Calculated properties

| formula | space group | experiment | theory | result |
|---|---|---|---|---|
| MgZrI4 | P3m1 | - | HSE06 | theoretical Eg (direct) 1.34 eV |
| orthorhombic ZnSO4 | C2221 | ZnSO4 (orthorhombic, Pnma): density = 3.8 g/cm³ (298 K) | HSE06 | theoretical Eg (direct) 6.70 eV; theoretical density 2.93 g/cc; energy above the lowest-energy combination of other phases -62 meV atom⁻¹ |